Calculated properties

Task: estimate the rev-vdW-DF2 result for the dissociation of adsorbed SiBr3N(CH3)2 into adsorbed N(CH3)2 and SiBr3 on the Si-terminated Mo5Si3(110) surface (remark: this method missed its lab check; only an estimate, as no saddle converged; further bonds break past the saddle; the top lies below the separated reactants or products).
Answer: reaction barrier measured from the adsorbed reactant -0.09 eV and apparent activation energy relative to the gas-phase reactant -0.76 eV

Q: What does hybrid DFT (HSE06) give for a dangling bond on a Ga atom bonded to three N, with H added, near the interface of Si3N4 on the polar orientations of Al0.25Ga0.75N (interface 1: metal-face Al0.25Ga0.75N(0001)/Si3N4, 0.6 Å into Al0.25Ga0.75N) (remark: one site in one model; a lower structure may be missing; not checked against measurements)?
A: The reaction energy ΔE of passivation by atom exchange with H2 molecules, for a Fermi level in the middle of the Al0.25Ga0.75N band gap (ΔE < 0 if exothermic) is -0.19 eV.

Task: estimate the LAK on r2SCAN geometries result for an O atom (bonded to 2 In and 2 Zn; 3.78 Å from the defect) at interstitial H (charge -1; as a hydroxyl; nearest metals In at 2.6 Å, In at 2.6 Å, Zn at 2.8 Å, In at 2.9 Å and Zn at 3.1 Å) in amorphous In-Ga-Zn oxide (In:Ga:Zn = 2:1:2) (remark: such values missed their lab check; a learned potential made the glass; it may ionize in a larger cell; metals trap two of the electrons, and in HSE06 such forms are almost never as stable as charge +1).
Answer: C_Q (e²qQ/h) of ¹⁷O 1.54 MHz

Task: estimate the hybrid DFT (HSE06) result for a near-interface Si vacancy bearing 4 H atoms in the Si3N4/Si(001) stack (in the silicon, 3.8 Å away from interface 1) (remark: one site in one model; not checked against measurements).
Answer: E_B (positive = exothermic binding) from 4 atomic H, same charge +1 on both sides of the reaction 11.37 eV

Task: estimate the RPBE//r2SCAN+rVV10 result for the etch step CF3I(g) → CF3 (on 1 O and 2 Sr) + I (on 2 Sr), with the surface's Ti-O, Sr-O and Sr-O parted (CF3I breaking its C-I bond) on bare tetragonal SrTiO3(001), SrO-ended (1.21 nm² cell) (remark: not checked against measurements).
Answer: intrinsic activation energy (relative to the adsorbed reactant) 1.94 eV, energy of the TS referenced to the separated reactants 1.42 eV and reverse reaction barrier 4.54 eV

Q: What does hybrid DFT (HSE06) give for Mg+W co-substituted ZrO2 with the tetragonal P42/nmc structure (cation-site fractions: 6.25% Mg, 6.25% W) (unstressed, disorder represented by a single Zr28Mg2W2O64 quasirandom cell) (remark: not checked against measurements; the tetragonal cell is distorted, and is tetragonal only on average)?
A: The pseudocubic lattice parameter, shortest axis is 5.071 Å, the median of the three pseudocubic lattice parameters is 5.073 Å and the maximum pseudocubic lattice parameter is 5.276 Å.

Q: What does LAK on r2SCAN geometries give for an O atom (bonded to 1 In and 2 Ga at 1.86 to 2.18 Å) in amorphous In-Ga-Zn oxide (In:Ga:Zn = 1:4:1) (defect-free, quenched sample 3) (remark: such values missed their lab check; a learned potential made the glass)?
A: The C_Q (e²qQ/h) of ¹⁷O is 4.20 MHz.

Task: estimate the PBEsol ΔSCF on r2SCAN+rVV10 geometries result for a C atom (bonded to H and 2 C, and to Ir of the surface) of intact adsorbed (1,3-cyclohexadiene)(methylcyclopentadienyl)iridium on Ir(111) surface with a 1/4 ML (2×2) oxygen overlayer in fcc hollow sites (coverage = 0.98/nm2) (remark: not checked against measurements; partly dissociated, with a bond stretched by over 18%; a bond of the surface opens).
Answer: core-level C 1s binding-energy shift (relative to C bonded to H, 2 C and Ir in gaseous Ir(MeCp)(chd), 1.42, 1.43 and 2.27 Å from its heavy neighbours, after adding the adsorbate-free surface's work function) -0.93 eV

Task: estimate the rev-vdW-DF2 result for an ordered monolayer of the alkyne C12H5F17 (R-C≡CH → RCC* + ½ H2, R = 1H,1H,2H,2H-perfluorodecyl) on unmodified gold (111) (3.43 molecules per square nanometre, with 1 in the computational cell) (remark: without the herringbone reconstruction).
Answer: no. of gauche bonds in tails 0 per cell, average number of bonds anchoring the adsorbate to the surface 3 per molecule and avg. bond length, adsorbate C to substrate Au 2.22 Å

Task: estimate the r2SCAN molecular dynamics result for the recoil ejection of F from the surface of initially bare Al(100), then modified (added F: 6.3 per nm²) (kick along the outward normal to the F atom, which has 1 F-Al bond to the surface and is outermost, 1.27 nm² cell at 0 K, one trajectory after a recoil of 8.199 eV).
Answer: instantaneous restoring force experienced by F at time 6.16 fs 4.59 eV/Å, instantaneous restoring force experienced by F at time 13.51 fs 3.55 eV/Å, instantaneous restoring force experienced by F at time 21.03 fs 2.67 eV/Å, instantaneous restoring force experienced by F at time 32.28 fs 1.30 eV/Å, instantaneous restoring force experienced by F at time 45.99 fs 0.55 eV/Å and instantaneous restoring force experienced by F at time 58.79 fs 0.27 eV/Å

Q: What does HISS give for La_Al near the a-Al2O3/a-InGaZnO4 interface (0.7 Å into the amorphous InGaZnO4 from interface 2, at a site bonded to 4 O, Fermi level at the VBM of amorphous InGaZnO4, against double hcp La and fcc Al) (remark: one site in one model; includes a wider rearrangement of the stack; a hybrid's energy for a metal is a doubtful reference; not checked against measurements)?
A: The E^f (q = 0) is 0.37 eV.

Task: estimate the r2SCAN-D4//ωB97X-D3(BJ) result for gaseous TiF4(NCMe) (name: (acetonitrile)tetrafluorotitanium) (remark: not checked against measurements; the ion may have a lower form).
Answer: EA (adiabatic, anion made up of loosely associated fragments) 1.15 eV

Task: estimate the LAK on r2SCAN geometries result for a Ga atom (with a share of the trapped electrons; neighbours O at 1.89, 1.89 and 1.91 Å; nearest metal Ga at 2.38 Å; 1.74 Å from the defect) at an O vacancy holding one H (charge -1; as H on metal; the missing O was bonded to 2 Ga and 1 Zn; nearest metals Ga at 1.5 Å, Ga at 1.7 Å, Zn at 2.3 Å, Ga at 3.2 Å and Ga at 3.3 Å) in amorphous oxide with a metal composition of In:Ga:Zn = 1:3:2 (remark: such values missed their lab check; a learned potential made the glass; metals trap two of the electrons, and in HSE06 such forms are almost never as stable as charge +1).
Answer: NQCC C_Q for Ga-71 -25.7 MHz and electric field gradient asymmetry parameter 0.22

Task: estimate the hybrid DFT (HSE06) result for Au on Si's site next to interstitial Cr in diamond cubic Si in Fd-3m (net spin 3 μB at charge 0 and 4 μB at charge -1) (remark: such energies were too low in their lab check).
Answer: vertical optical ionization energy, electron to the conduction band, initial charge state -1 0.23 eV, vertical transition energy for radiative hole capture, initial charge state -1 0.91 eV and vertical hole photoionization energy of the defect in charge state 0 1.11 eV

Task: estimate the PBEsol ΔSCF on r2SCAN+rVV10 geometries result for an F atom (bonded to B, and to Hf of the surface; F-B 1.45 Å, F-surface Hf 2.29 Å) of intact adsorbed BF3 on clean m-HfO2(001) (coverage = 0.95/nm2) (remark: its lab check passed, but had no case like this; the surface is metastable, as it has a lower form; partly dissociated, with a bond stretched by over 18%; at best metastable, as a reacted form is lower; a bond of the surface opens).
Answer: F 1s core ionization energy (relative to the vacuum level of the surface with no adsorbate, calibrated using one experimental peak) 692.15 eV

Task: estimate the hybrid DFT (HSE06) result for the (F_O + C_O) complex in hafnium zirconate in #7 (polar orthorhombic phase, Hf and Zr in alternate (001) planes, charge -2, spin 1/2, on the O site with 1 Hf and 2 Zr at a mean 2.11 Å and the O site with 2 Hf and 2 Zr at a mean 2.19 Å, about C1 symmetry, nucleus: Hf with 7 O at 2.05 to 2.26 Å, 3.23 Å from the atom with the most spin) (remark: hardly checked against measurements for such a metal; the isotropic part lacks core polarization).
Answer: Hf-177 isotropic HFCC -8.45 MHz and ¹⁷⁷Hf anisotropic hyperfine parameter b (A∥ = a + 2b) 2.84 MHz

Task: estimate the rev-vdW-DF2 result for W in place of one Ti atom 4.7 Å below the Si-terminated C54-TiSi2(111) surface (axes a < b < c) (remark: the clean surface is partly reconstructed).
Answer: r(W–nearest Ti) 3.17 Å

Q: What does PBEsol ΔSCF on r2SCAN+rVV10 geometries give for a C atom (in C2H5Ga; bonded to 2 H, C and Ga) of reacted GaEt3 (split into C2H5Ga (on N) and 2 × C2H5 (on Si)) on bare β-Si3N4(0001) (coverage 0.67 per nm²) (remark: its lab check passed, but had no case like this; the surface is metastable, as it has a lower form; other products may be lower)?
A: The C 1s core ionization energy (relative to the vacuum level of the surface with no adsorbate, calibrated using one experimental peak) is 289.67 eV.

Task: estimate the hybrid DFT (HSE06) result for a Sr_Pb center in galena (lead sulphide) in #225 (atoms exchanged with reservoirs of the pure elements) (remark: not checked against measurements).
Answer: defect formation energy with E_F halfway between the VBM and CBM -3.51 eV, favored charge state for the Fermi level at the gap center 0.00 e and formation energy in the 0 charge state with the Fermi level at the valence band maximum -3.51 eV

Task: estimate the HSE06 on r2SCAN geometries result for an added Ni atom in a-Zr2Al2O7 (charge: +2, configurational average over supercells) (remark: not checked against measurements; a learned potential made the glass).
Answer: migration barrier over 10 Å from the lowest-energy site 2.68 eV

Task: estimate the r2SCAN+rVV10 result for the reaction Na-O + NH3 → Na-NH2 + H-O of one molecule with one Na-O bond in non-crystalline Na2Si2O5 (averaged over 3 representative bonds) (remark: barely checked against measurements; a learned potential made the glass; probably about 0.2 eV too low, to judge by coupled cluster on molecules; the search is unsure in glasses with a metal; many such bonds gave no path; at some sites the attacked bond doesn't fully break; a higher saddle may lie on the way; at some sites it includes a lasting rearrangement of the glass).
Answer: barrier height ΔE‡ relative to the infinitely separated molecule and glass 1.70 eV

Q: What does binary-encounter-Bethe (BEB) theory on G0W0 levels//ωB97X-D3(BJ) give for gaseous SiCl2(SMe) (name: dichloro(methanethiolato)silicon) (remark: not checked against measurements)?
A: The total electron ionization cross section at 10 eV is 0.189 Å², the total electron ionization cross section at 12 eV is 0.796 Å², the total electron ionization cross section at 15 eV is 2.95 Å², the total electron ionization cross section at 20 eV is 7.12 Å², the total electron ionization cross section at 30 eV is 12.6 Å² and the total electron ionization cross section at 50 eV is 16.5 Å².

Task: estimate the HSE06 + one-dimensional multiphonon theory result for interstitial H in ZrSiO4 in I41/amd (net spin 0 μB at charge +1 and 1 μB at charge 0) (remark: one charge is never the lowest (negative U); from an extrapolated curve; near or past the s-wave limit, so it only shows fast capture; such values missed their lab check badly, and real capture can be far faster).
Answer: direct nonradiative multiphonon electron capture cross section at room temperature, initial charge state +1 6.4e-14 cm², direct nonradiative multiphonon electron capture cross section at T = 150 K, initial charge state +1 1.4e-13 cm², direct nonradiative multiphonon electron capture cross section at T = 450 K, initial charge state +1 3.9e-14 cm², direct multiphonon rate coefficient for electron capture at room temperature into the defect with initial charge q = +1 3.6e-07 cm³/s and thermal activation energy of σ_n near 300 K, electron capture at q = +1 -0.03 eV

Q: What does hybrid DFT (HSE06) give for Ge on Al's site next to O on N's site in wurtzite AlN in P63mc (charge +1, spin 1/2, about Cs symmetry, nucleus: N with 1 Ge at 1.89 Å and 3 Al at 1.90 to 1.93 Å, 1.89 Å from the atom with the most spin, mean of 2 alike) (remark: this charge is never the stable one)?
A: The p-orbital spin population in the atom's PAW sphere is 0.053 electrons.